Computed values

| Compound | Case | Method | Effective CN of N | Average first-shell bond length of N [Å] |
|---|---|---|---|---|
| layered hexagonal phase of Al0.67Sc0.33N with a lanthanum cation fraction of 8.33%, constrained to stay flat | zero stress, one Al28Sc16La4N48 special quasirandom structure (SQS) | r2SCAN+rVV10 | 4.2 | 2.034 |
| halite-type Ga0.75Sc0.25N with aluminum replacing 25% of the host cations | zero stress, one Ga24Sc12Al12N48 special quasirandom structure (SQS) | r2SCAN+rVV10 | 5.9 | 2.117 |
| wz-Al0.67Sc0.33N with a cation-site B concentration of 16.7% | zero stress, one Al24Sc16B8N48 special quasirandom structure (SQS) | r2SCAN+rVV10 | 2.8 | 1.782 |
| sphalerite-type Al0.67Sc0.33N with 12.5% Ca occupancy of the cation sites and a compensating vacancy fraction of 4.17% on the N sites | zero stress, one Al26Sc16Ca6N46 special quasirandom structure (SQS) | r2SCAN+rVV10 | 3.5 | 1.960 |
| zinc blende AlN with Zn on 8.33% of the cation sites and Ta on 4.17% of the cation sites | stress-free, one quasi-random Al42Zn4Ta2N48 cell | r2SCAN+rVV10 | 3.9 | 1.900 |
| halite-type Al0.83Sc0.17N with gadolinium replacing 4.17% of the host cations | zero stress, one Al38Sc8Gd2N48 special quasirandom structure (SQS) | r2SCAN+rVV10 | 5.8 | 2.077 |
| rs-GaN with 4.17 cation% Mg and 4.17 cation% Hf | zero stress, one Ga44Mg2Hf2N48 special quasirandom structure (SQS) | r2SCAN+rVV10 | 5.9 | 2.114 |
| AlN (wurtzite), Mg content 33.3% and V content 16.7% of cation sites | zero stress, one Al24Mg16V8N48 special quasirandom structure (SQS) | r2SCAN+rVV10 | 3.6 | 1.907 |